First-principles data

Ba4Ir3O10 (space group Cmce, #64) / r2SCAN / elastic constant C44: 48.2 GPa / elastic constant C55: 48.9 GPa / elastic constant C66: 40.1 GPa
Cs4Mn3SnCl12 (space group Im-3m, #229) / r2SCAN+U+rVV10 / ΔH_f: -1.89 eV per atom
RbAgCdTe2 (space group I-4m2) / r2SCAN+rVV10 / average Bader volume of Rb: 29.5 Å³ / average Bader volume of Ag: 22.7 Å³ / average Bader volume of Cd: 21.1 Å³ / average Bader volume of Te: 42.3 Å³
Sr2Pd5Ga4 (space group Fmmm, #69) / r2SCAN / abs. cross section per particle volume (small sphere in water, 400–700 nm): 27 μm²/μm³ / abs. cross section per particle volume (small sphere in water, 700–1350 nm): 5.2 μm²/μm³
Nd2Ni5B4 (space group C2/m, #12) / r2SCAN / DOS at E_F: 0.47 per eV per atom
ordered Hf0.5Zr0.5Si (space group P21/m, #11) / r2SCAN / unsigned quadrupole coupling constant (QCC) of Zr: 7.31 MHz / highest nuclear quadrupole resonance frequency of zirconium: 2.18 MHz
In4SnS7 (space group Pmn21, #31) / r2SCAN+rVV10 / V/N: 27.4 A^3/atom
Co4Ni3 (space group P63/m, #176) / r2SCAN / bulk modulus: 224 GPa
CH4O2N2 (space group P212121, #19) / r2SCAN+rVV10 / energy separation between the two highest valence bands: 0.00 eV
Pr5As2O10Cl (space group C2/m, #12) / r2SCAN / 2p-projected electron count per O site in the occupied bands: 4.9 / mean energy of the filled oxygen 2p states measured from the valence band edge: -2.35 eV / 3p-projected electron count per Cl site in the occupied bands: 5.6 / mean energy of the filled chlorine 3p states measured from the valence band edge: -2.22 eV
AgTiO3 (space group P-1, #2) / r2SCAN / ΔH_f: -2.00 eV per atom
Au3In2Bi2 (space group C2/m) / r2SCAN+rVV10 / V/N: 24.6 A^3/atom
CsYbCl3 (space group Pm-3m) / r2SCAN + SOC / magnitude of the valence-band spin splitting: 0.00 meV / valence-band spin-splitting constant: 0.00 eV Å / conduction-electron spin splitting: 0.00 meV / spin-splitting parameter α of the conduction band: 0.00 eV Å
MgAu6Ga (space group P4/mmm, #123) / r2SCAN / average imaginary part of the interband relative permittivity (800–2500 nm): 28
Y2CrN3 (space group Immm, #71) / r2SCAN / Y-4d N(E_F) per eV per Y atom: 0.078 / Cr-3d N(E_F) per eV per Cr atom: 0.45 / N-2p N(E_F) per eV per N atom: 0.12
Ca2SnBiN (space group P4/mmm, #123) / r2SCAN / ΔH_f: -0.71 eV per atom
Y2Rh5Al2Sn (space group P4/mbm, #127) / r2SCAN / plasma frequency ω_p: 2.63 eV / rms band velocity at the Fermi level: 5.56 ×10⁵ m/s / ρ·λ: 41.3 ×10⁻¹⁶ Ω m² / smallest principal plasma frequency: 1.20 eV / maximum plasma frequency: 4.22 eV / product of resistivity and electron mean free path along the most favourable axis: 16.6 ×10⁻¹⁶ Ω m²
Ba2Ga4AlGe3 (space group P-4m2) / r2SCAN / V/N: 23.0 A^3/atom
Ba2AuZn (space group R3m, #160) / r2SCAN+rVV10 / bulk modulus: 18 GPa
Rb3KZn2F9 (space group P-3m1) / r2SCAN / average Bader volume of Rb: 24.6 Å³ / average Bader volume of K: 16.6 Å³ / average Bader volume of Zn: 8.0 Å³ / average Bader volume of F: 14.6 Å³
YTiIr2Al (space group I-4m2, #119) / r2SCAN / V_zz(Al): 0.36 ×10²¹ V/m² / Al-site field-gradient asymmetry parameter: 0.00 / unsigned quadrupole coupling constant (QCC) of Al: 1.28 MHz / highest nuclear quadrupole resonance frequency of aluminum: 0.383 MHz
C9H5N3 (space group P21/c, #14) / r2SCAN+rVV10 shifted to the HSE06 gap / energy at which direct absorption first reaches 1 per micrometre: 3.14 eV / calculated offset of the absorption onset above the band gap: 0.01 eV / energy at which direct absorption first reaches 10 per micrometre: 3.21 eV / direct optical absorption coefficient α at λ = 589 nm: 0.00 per μm / maximum theoretical PV efficiency for a 0.5-micrometer-thick absorber (direct absorption only): 3.2 %
La3ScS6 (space group Pnnm) / r2SCAN / first-order pressure coefficient of the electronic gap: -44.0 meV/GPa / calculated band gap volume deformation potential: 3.31 eV / calculated dE_g^dir/d ln V: 3.31 eV / bulk modulus −V(∂P/∂V): 75.3 GPa
Ba2RhRuO6 (space group C2/m, #12) / r2SCAN / ΔH_f: -1.93 eV per atom